Crystal	Space group	System	Theory	Mean density of states in a window of roughly ±0.2 eV centred on EF [states/eV per atom]
WC-type NbN	P-6m2, No. 187	(11-20) facet, film thickness 5.9 Å	PBE+SOC	0.619